First-principles data

Compound  Symmetry  Functional  Remark  Result
Sn3ZnO4  Amm2  rVV10  without LO-TO splitting  highest Γ-point phonon frequency 482 cm^-1
Ba1 Mg2 O3  Immm  DFT (r2SCAN)  -  calculated band gap 3.75 eV
Au1 Ga1 Li1 Y1  F-43m  MACE-MPA-0 (machine-learned potential)  -  enthalpy of formation -0.59 eV per atom
Al2 As4 Sn1 Zn1  I-42m  DFT (PBEsol)  -  bulk modulus B 67 GPa
BNbO4  F-43m  SOGGA11  -  bulk modulus B 134 GPa
Al1 Rh2 Zn1  P4/mmm  PET-MAD-S 1.6 (machine-learned potential)  -  C44 110.0 GPa; VRH Poisson's ratio 0.267; polycrystalline longitudinal elastic wave velocity vl 5.812 km s⁻¹; transverse sound velocity vt of the polycrystalline aggregate 3.279 km s⁻¹; θD^el 458.5 K
ScV2N2  Immm  r²SCAN-L  doubtful: it includes the strain energy of another functional's geometry  enthalpy of formation -1.34 eV per atom
Ir1 Si1 Zr1  Pnma  DFT (r2SCAN)  without LO-TO splitting  highest Γ-point phonon frequency 398 cm^-1
Hf1 Sb1 Zn1  P4/nmm  hybrid DFT (HSE06)  -  near-Fermi-level density of states (DOS, window half-width ≈ 0.4 eV) 0.305 states/eV per atom
Au2 Cu1 Sn1  R3m  DFT (PBEsol)  -  volume 18.5 Å³/atom
Au1 Hf1 Pt2  P4/mmm  GAM  -  near-Fermi-level density of states (DOS, window half-width ≈ 0.2 eV) 0.947 states/eV per atom; mean magnitude of the group velocity on the Fermi surface 2.387 10⁵ m/s
Ti2RhPtGe2  P-6m2  hybrid DFT (HSE06)  -  bulk modulus B 189 GPa